First-principles data

Task: estimate the PET-OMAD-S (machine-learned potential) result for ScGaN2 in P2/m (-2.4% biaxial strain in the (100) plane) (remark: without LO-TO splitting).
Answer: top zone-centre optical mode 698 cm⁻¹